DFT results

When ordered Zn0.75Hg0.25Se (#6) ((010) biaxial strain, ε = -1%) is calculated with GGA-PBEsol, the cell length a is 6.620 Å, the length of lattice vector b is 4.094 Å, the cell parameter along the c axis is 6.988 Å, the calculated density is 6.247 g/cm^3, the mean nearest-neighbour distance is 2.455 Å and the shortest Se nearest-neighbour distance is 2.406 Å.
We ran GGA-PBEsol on Co3Cu3Sn2 (#160) and found that its mean density of states in a window of roughly ±0.2 eV centred on EF is 0.924 states/eV per atom, its spin polarization near the Fermi level is -57.19 % and its largest single-site spin moment (m_max) is 1.441 Bohr magnetons.
We ran SevenNet-l3i5 (machine-learned potential) on IrCu2NiAl4 (#25) (remark: without LO-TO splitting) and found that its highest-frequency Γ mode without LO–TO splitting is 345 cm^-1.
When In3AlP2As2 (#38) (ordering with Amm2 symmetry, 42% of pairs unlike) is calculated with GLLB-SC, the calculated energy gap is 1.3 eV.